Simulation summary

Task: estimate the DFT-r2SCAN result for Cs2OsO2F4 (C2/m) (+2.4% uniaxial strain along [001]).
Answer: ε_s 7.5

Task: estimate the DFT-PBEsol result for ordered Rb₀.₈K₀.₂H (#166) (biaxially strained by -3% in the (0001) plane).
Answer: ε_s 7.8

Q: What does DFT-PBEsol give for Be₂Zn₂STe₃ (#115) (remark: doubtful)?
A: The ε_s is 11.0.

Q: What does DFT-PBEsol give for SrLaAuSTe₂ (#63) (remark: doubtful)?
A: The ε_s is 18.4.

Q: What does DFT-PBEsol give for NaBr3 (P-1) (remark: doubtful: it relaxed to a cell whose proportions differ from the given one's by over 8%)?
A: The ε_s is 15.9.

Task: estimate the DFT-r2SCAN result for CaZnOS (#186) (+0.75% uniaxial deformation along [112̄0]).
Answer: ε_s 10.4

Task: estimate the PBEsol+D4 result for zinc-blende MgS.
Answer: ε_s 6.6
Measurements on MgS (rock salt, Fm-3m) find a static permittivity of 11.

Q: What does DFT-r2SCAN give for Rb₂LiScF₆ (#225)?
A: The ε_s is 8.9.

Q: What does DFT-PBEsol give for ordered CaSe₀.₅S₀.₅ (#166)?
A: The ε_s is 11.9.

Q: What does DFT-r2SCAN give for CdB₂GeO₆ (#148)?
A: The ε_s is 9.2.

Task: estimate the DFT-r2SCAN result for Ca₂Sc₂O₅ (#12).
Answer: ε_s 15.6

Q: What does DFT-PBEsol give for delafossite LaCuO₂ (#166)?
A: The ε_s is 12.5.

Task: estimate the DFT-PBEsol result for KTlS₂ (#140).
Answer: ε_s 11.5

Q: What does DFT-r2SCAN give for CdSnF6 (Fm-3m) (on the lattice of CaSnF6)?
A: The ε_s is 4.9.

Q: What does DFT-r2SCAN give for RbK₂P (#225)?
A: The ε_s is 15.9.

Task: estimate the DFT-r2SCAN result for Mg₂Zn₃S₂Se₃ (#160).
Answer: ε_s 8.2

Task: estimate the DFT-r2SCAN result for In₂TaNbO₈ (#3) (biaxially strained by -1.5% in the (010) plane).
Answer: ε_s 17.6

Task: estimate the DFT-r2SCAN result for In₂Al₅As₄P₃ (#160) (biaxially strained by -0.5% in the (0001) plane).
Answer: ε_s 10.7

Q: What does DFT-PBEsol give for NaLi2AcP2 (P-3m1) (remark: doubtful)?
A: The ε_s is 24.7.

Q: What does r²SCAN+D3(BJ)-ATM give for B1 SrO (biaxially strained by +0.8% in the (001) plane)?
A: The ε_s is 17.3.
In the lab, unstrained SrO (Fm-3m) shows a static permittivity of 13.

Q: What does DFT-r2SCAN give for KNaZnTe2 (I-4m2)?
A: The ε_s is 18.9.

Q: What does DFT-PBEsol give for B7NP6 (R3) (on the lattice of B7NAs6)?
A: The ε_s is 9.9.

Q: What does DFT-PBEsol give for orthorhombic Ba₂In₂O₅ (biaxially strained by +2% in the (001) plane) (remark: doubtful)?
A: The ε_s is 16.9.

Q: What does DFT-PBEsol give for scheelite-type LuVO₄ (#88) (biaxially strained by +0.5% in the (110) plane)?
A: The ε_s is 17.0.

Task: estimate the DFT-r2SCAN result for CuCNS (P63mc) (+1% biaxial strain in the (10-10) plane).
Answer: ε_s 5.3

Q: What does DFT-r2SCAN give for reidite (ZrSiO₄) (#88)?
A: The ε_s is 14.9.
Measurements on ZrSiO4 (zircon, I41/amd) find a static permittivity of 12 (293 K).

Q: What does DFT-PBEsol give for TeSeO₆ (#148) (periodic 1/1 multilayer) (remark: doubtful)?
A: The ε_s is 19.0.

Q: What does r²SCAN+D4 give for LiCa₂AgI₆ (#146)?
A: The ε_s is 9.6.

Task: estimate the DFT-r2SCAN result for KGaGeS₄ (#82).
Answer: ε_s 7.3

Task: estimate the DFT-PBEsol result for LaCuSnS₃ (#11) ((001)-plane biaxial strain: +2%, cell clamped out of plane).
Answer: ε_s 22.3

Task: estimate the DFT-PBEsol result for ordered Na₂Se₀.₇₅S₀.₂₅ (#221).
Answer: ε_s 7.1

Task: estimate the DFT-PBEsol result for ZnAl₂Se₃Te (#1).
Answer: ε_s 9.8